Calculations on ScYAl2N4 (P2/m) with DFT-PBEsol yield a mean distance between the yttrium site and the 6 closest atoms of 2.297 Å.

With DFT-PBEsol, we obtain for Sc5YN6 (C2/m) a mean distance between the yttrium site and the 6 closest atoms of 2.329 Å.

Calculations on ScInYN3 (C2/m) with DFT (LDA) yield a mean distance between the yttrium site and the 6 closest atoms of 2.336 Å.

Calculations on Sc2YAlN4 (Cm) with DFT-PBEsol yield a mean distance between the yttrium site and the 6 closest atoms of 2.339 Å.